Computed values

perturbation theory (r²SCAN) run on RbLaSe4 (space group P4/nbm, No. 125) finished: electronic permittivity, as AMSET was given it = 6.0
Boltzmann equation in r²SCAN+rVV10 run on ScTeS (space group Cmcm, No. 63) (remark: without scattering by electrons; metallic, and in good metals electrons carry most of the heat; the lattice part leaves out scattering by electrons, so may be too high) finished: electronic thermal conductivity by Wiedemann Franz at 300 K (r2SCAN) = 20.00 W/(m K), ratio of the lattice thermal conductivity in r2SCAN with dispersion forces at 300 K in the best direction to that in the worst = 4.19, lattice thermal conductivity in r2SCAN with dispersion forces at 300 K in the worst direction = 2.60 W/(m K), mean lattice thermal conductivity at 300 K by the Boltzmann equation in r2SCAN = 7.17 W/(m K)
r²SCAN+rVV10 run on Ag2BeSiS4 (space group I-4, No. 82) finished: shear modulus = 21 GPa, Young's modulus = 59 GPa
r²SCAN run on NiGeS (space group Pca21) finished: net magnetic moment = 0.00 μB/atom
phonons alone in r²SCAN, at 300 K run on ZrNb2C2 (space group Immm, No. 71) finished: mean free path of electrons at 300 K in r2SCAN, with any correction for spin-orbit coupling = 10.3 nm, phonon-limited resistivity at 300 K = 17.57 μΩ cm
the bands' velocities (r²SCAN, with PBEsol's spin-orbit correction) run on HfZrNiP (space group P2_1/m, No. 11) finished: plasma energy in r2SCAN, with any correction for spin-orbit coupling = 2.93 eV
r²SCAN+U run on LiNiSnO4 (space group Imma) finished: bulk modulus = 115 GPa
Meep, on r²SCAN+U with the gap of HSE06 run on hexagonal FeInO3 (space group P63/mmc) finished: wire-grid extinction ratio at 248 nm = 17.4 dB, wire-grid transmittance at 248 nm = 56 %
r²SCAN run on YTaC2 (space group R-3m, No. 166) finished: volume = 13.2 Å³/atom
r²SCAN run on Ag3AsS4 (space group Pmn2_1, No. 31) finished: net magnetic moment = 0.00 μB/atom
Boltzmann equation in PET-MAD, on a structure that the potential relaxed and DFT didn't run on Sr3ScB3O9 (space group R-3, No. 148), temperature: 300 finished: mean lattice thermal conductivity at 300 K by the Boltzmann equation in a learned potential = 1.85 W/(m K), lattice thermal conductivity in its best direction at 300 K by the Boltzmann equation in a learned potential = 2.19 W/(m K), lattice thermal conductivity in its worst direction at 300 K by the Boltzmann equation in a learned potential = 1.68 W/(m K), ratio of the best direction's lattice thermal conductivity to the worst's at 300 K by the Boltzmann equation in a learned potential = 1.30, mean lattice thermal conductivity with one isotope of each element at 300 K by the Boltzmann equation in a learned potential = 1.86 W/(m K), mean width of the phonons, as a share of their frequency, at 300 K by the Boltzmann equation in a learned potential = 2.57 %
PBEsol, with HSE06's band energies run on chalcopyrite AgAlS2 finished: acoustic phonons' share of the electrons' resistance, to the nearest 5% = 5 %, momentum relaxation time of electrons = 47 fs, electron mobility from full matrix elements, along the best axis = 330 cm²/(V s), size of the Seebeck coefficient with 10¹⁸ electrons per cm³, by that model = 270 μV/K, electrons' density-of-states mass on HSE06's bands = 0.24 mₑ, electron mobility in the basal plane, where the crystal is tetragonal, trigonal or hexagonal = 320 cm²/(V s)
r²SCAN+rVV10 run on Ag2Ga2Te3Se (space group C2, No. 5), (2 0 -1) slab finished: surface energy = 0.45 J/m2
phonons alone in r²SCAN, at 300 K run on Sc3S4 (space group Cmmm, No. 65) finished: mean free path of electrons at 300 K in r2SCAN = 10.6 nm
GGA-PBEsol run on Ca3LaGe2 (space group Pmc2_1, No. 26), (0 1 1) slab finished: surface energy = 0.78 J/m2
r²SCAN+U run on Nd3FeO6 (space group Cmc21), (021) surface finished: surface energy = 1.28 J/m2
HSE run on LiBiSi2O6 (space group C2/c, No. 15) finished: computed band gap = 5.10 eV
r²SCANh, of the electrons alone, at long wavelengths run on Mg2ZrO4 (space group P4122) finished: birefringence = 0.003, refractive index = 1.823
r²SCAN run on Li3Sc5Se8 (space group R-3m) finished: net magnetic moment = 0.00 μB/atom
r²SCAN run on Gd3YO6 (space group Ia-3, No. 206) finished: largest atomic moment = 6.85 μB, magnetisation = 0.00 T, lead of parallel spins over the best other order = -5 meV per magnetic atom
r²SCAN's bands fitted to HSE06's (with spin-orbit coupling) run on Sc3InS6 (space group R3) finished: band gap of the bands used, in HSE06 with spin-orbit coupling = 2.37 eV
r²SCAN run on Sc5O6 (space group C2/m), (10-1) surface finished: work function = 1.80 eV
r²SCAN+rVV10, from the optical spectrum run on CrPt5 (space group Cmmm, No. 65) finished: plasma energy of the free electrons = 4.68 eV
r²SCANh run on HgSn(BO3)2 (space group R-3, No. 148) finished: static dielectric constant = 10.5